{"formula": "Mn3Ni", "sg": "P4/mmm", "xc": "r²SCAN", "nearest neighbours (Mn–Ni) [Å]": 2.55, "nearest neighbours (Mn–Mn) [Å]": 2.66}
{"formula": "CsMgScI6", "sg": "P312", "xc": "r2SCAN+rVV10", "nearest neighbours (Sc–I) [Å]": 2.89, "nearest neighbours (Mg–I) [Å]": 2.91, "nearest neighbours (Cs–I) [Å]": 3.78}
{"formula": "Ca2Y3Mg2", "sg": "Cmmm", "xc": "r²SCAN", "nearest neighbours (Y–Mg) [Å]": 3.29, "nearest neighbours (Ca–Mg) [Å]": 3.41, "nearest neighbours (Y–Y) [Å]": 3.58}
{"formula": "Sr2Ni2In", "sg": "Cmmm", "xc": "r²SCAN", "nearest neighbours (Ni–Ni) [Å]": 2.35, "nearest neighbours (Ni–In) [Å]": 2.82, "nearest neighbours (Sr–Ni) [Å]": 3.10}
{"formula": "Ca2YRuO6", "sg": "P2_1/c", "xc": "r²SCAN", "nearest neighbours (Ru–O) [Å]": 1.95, "nearest neighbours (Y–O) [Å]": 2.22, "nearest neighbours (Ca–O) [Å]": 2.33}
{"formula": "V3CrAl2", "sg": "Cmmm", "xc": "r²SCAN", "nearest neighbours (Cr–Cr) [Å]": 2.48, "nearest neighbours (V–V) [Å]": 2.61, "nearest neighbours (Al–Al) [Å]": 2.62, "nearest neighbours (Cr–Al) [Å]": 2.74}
{"formula": "PtZn2", "sg": "Cmcm", "xc": "r²SCAN", "nearest neighbours (Zn–Zn) [Å]": 2.64, "nearest neighbours (Pt–Zn) [Å]": 2.65}
{"formula": "ScRuIrIn", "sg": "Pmmm", "xc": "r²SCAN", "nearest neighbours (Ir–In) [Å]": 2.77, "nearest neighbours (Sc–Ru) [Å]": 2.77}
{"formula": "Ca8PdPt2", "sg": "Cm", "xc": "r²SCAN", "nearest neighbours (Ca–Pt) [Å]": 2.87, "nearest neighbours (Ca–Pd) [Å]": 3.02}
{"formula": "CuMoF6", "sg": "I4/mmm", "xc": "r2SCAN+U", "nearest neighbours (Cu–F) [Å]": 1.86, "nearest neighbours (Mo–F) [Å]": 1.93}
{"formula": "KSbOSe", "sg": "Cc", "xc": "r2SCAN+rVV10", "nearest neighbours (Sb–O) [Å]": 2.00, "nearest neighbours (Sb–Se) [Å]": 2.58, "nearest neighbours (K–O) [Å]": 2.67}
{"formula": "Sr4IrGa3", "sg": "Pmm2", "xc": "r²SCAN", "nearest neighbours (Ir–Ga) [Å]": 2.47, "nearest neighbours (Ga–Ga) [Å]": 2.57, "nearest neighbours (Sr–Ir) [Å]": 3.14, "nearest neighbours (Sr–Ga) [Å]": 3.22}
{"formula": "C8H8N2", "sg": "P2_12_12_1", "xc": "r2SCAN+rVV10", "nearest neighbours (H–N) [Å]": 1.03, "nearest neighbours (C–H) [Å]": 1.08, "nearest neighbours (C–N) [Å]": 1.32, "nearest neighbours (C–C) [Å]": 1.38}
{"formula": "YMo2Fe5Co5", "sg": "P-1", "xc": "r²SCAN", "nearest neighbours (Fe–Co) [Å]": 2.36, "nearest neighbours (Fe–Fe) [Å]": 2.36, "nearest neighbours (Mo–Mo) [Å]": 2.37, "nearest neighbours (Y–Co) [Å]": 3.01}
{"formula": "Ba2Au3Ga", "sg": "Pmm2", "xc": "r²SCAN", "nearest neighbours (Au–Ga) [Å]": 2.60, "nearest neighbours (Au–Au) [Å]": 2.85, "nearest neighbours (Ba–Au) [Å]": 3.39}
{"formula": "Ba2PdPt4Ge3", "sg": "P-4m2", "xc": "r²SCAN", "nearest neighbours (Pt–Ge) [Å]": 2.51, "nearest neighbours (Pd–Pt) [Å]": 2.67, "nearest neighbours (Ba–Pt) [Å]": 3.35}
{"formula": "SrRh6Ga12", "sg": "R-3m", "xc": "r²SCAN", "nearest neighbours (Rh–Ga) [Å]": 2.48, "nearest neighbours (Sr–Ga) [Å]": 3.30}
{"formula": "CsKCrO4", "sg": "P2_1/m", "xc": "r²SCAN", "nearest neighbours (Cr–O) [Å]": 1.64, "nearest neighbours (K–O) [Å]": 2.69, "nearest neighbours (Cs–O) [Å]": 3.15}
{"formula": "C20H24F6N6O2Si", "sg": "P-1", "xc": "r2SCAN+rVV10", "nearest neighbours (H–O) [Å]": 0.97, "nearest neighbours (N–H) [Å]": 1.03, "nearest neighbours (H–C) [Å]": 1.08, "nearest neighbours (N–C) [Å]": 1.33, "nearest neighbours (Si–F) [Å]": 1.68, "nearest neighbours (H–F) [Å]": 1.69}
{"formula": "Y2Zn15Ga2", "sg": "R-3m", "xc": "r²SCAN", "nearest neighbours (Zn–Zn) [Å]": 2.51, "nearest neighbours (Ga–Ga) [Å]": 2.54, "nearest neighbours (Y–Ga) [Å]": 3.03}
{"formula": "GdMg2Ag", "sg": "Fm-3m", "xc": "r²SCAN", "nearest neighbours (Gd–Mg) [Å]": 3.06, "nearest neighbours (Mg–Ag) [Å]": 3.06}
{"formula": "TbTe3", "sg": "Cmcm", "xc": "r2SCAN+rVV10", "nearest neighbours (Te–Te) [Å]": 3.05, "nearest neighbours (Tb–Te) [Å]": 3.19}
{"formula": "CaMg2Au2Al2", "sg": "R-3m", "xc": "r²SCAN", "nearest neighbours (Au–Al) [Å]": 2.58, "nearest neighbours (Mg–Au) [Å]": 2.83, "nearest neighbours (Ca–Al) [Å]": 3.29}
{"formula": "MgMn2Ga2", "sg": "P4/mbm", "xc": "r²SCAN", "nearest neighbours (Mn–Ga) [Å]": 2.53, "nearest neighbours (Mg–Ga) [Å]": 2.87}